Simulation summary

LDA predicts that FeNi [Pm-3m, No. 221] (remark: doubtful: it includes the strain energy of another functional's geometry) has an alloy formation energy referenced to the Im-3m phases of iron and nickel of 80.22 meV/atom.